Simulation summary

OH⁺ + HfCl(OH)2 + 2e⁻ fragmentation channel of gas-phase HfCl(OH)3 under electron impact
functional: r²SCAN-D4//ωB97X-D3(BJ)
remark: not checked against measurements
thermodynamic threshold energy at 0 K: 18.56 eV

a-InGaZnO (In:Ga:Zn = 3:2:1), O atom (of those within 4 Å) whose 1s level changes most at interstitial H (charge -1)
functional: HSE06 on r²SCAN geometries
remark: such values missed their lab check; a learned potential made the glass; some sites aren't minima in HSE06; some sites include a lasting rearrangement of the glass; most sites probably have a lower form
absolute value of C_Q(¹⁷O), averaged over 7 sites: 4.13 MHz
¹⁷O C_Q magnitude (min of 7 sites): 2.11 MHz
max abs(C_Q) of ¹⁷O over 7 sites: 7.07 MHz
1σ dispersion in the magnitude of C_Q (e²qQ/h) for ¹⁷O over 7 sites: 1.80 MHz

a-InGaZnO (In:Ga:Zn = 1:3:6), O atom (neighbours Ga at 1.90 Å (which has 3 O), Zn at 1.93 Å (4 O), Zn at 1.99 Å (4 O), Zn at 2.28 Å (5 O); 2.73 Å from the defect) at an O vacancy (charge +1; the missing O was bonded to 2 Ga and 1 Zn; nearest metals Ga at 1.8 Å, Zn at 2.2 Å, Ga at 2.3 Å, Zn at 3.1 Å and Ga at 3.1 Å)
functional: LAK on r²SCAN geometries
remark: not checked against measurements; a learned potential made the glass; it may ionize in a larger cell; this form is never the stable one in HSE06
¹⁷O isotropic hfcc: -78.0 MHz
smallest-magnitude principal value of the ¹⁷O hyperfine tensor: -67.0 MHz
principal value of A(¹⁷O) with the second-largest magnitude: -67.0 MHz
¹⁷O hyperfine principal value (largest in magnitude): -100 MHz

gas-phase dissociative ionization e⁻ + ScCl2(NHMe) → ScCl2 + NHMe⁺ (rearranged) + 2 e⁻
functional: r²SCAN-D4//ωB97X-D3(BJ)
remark: not checked against measurements
thermodynamic threshold energy at 0 K: 10.23 eV